DFT results

hexagonal WAl₅ (P6₃22, hexagonal), tantalum dopant on a tungsten site, on 1 of 6 sublattice sites; TPSS; density of states within about 0.4 eV of the Fermi level 0.187 states/eV per atom
tetragonal Ca₂IrPt₃Si₄ (P4̄m2, tetragonal), neutral vacant calcium site, pure-element reservoirs, 30-atom supercell; r²SCAN; formation energy 3.54 eV
orthorhombic Au₂Zn₃ (Fdd2, orthorhombic), (100) face, 4.6-Å-thick slab; HSE; computed band gap 0.00 eV
hexagonal V₂GaC (P6₃/mmc, hexagonal), germanium dopant on a gallium site, on 1 of 8 sublattice sites; GAM; density of states within about 0.4 eV of the Fermi level 0.567 states/eV per atom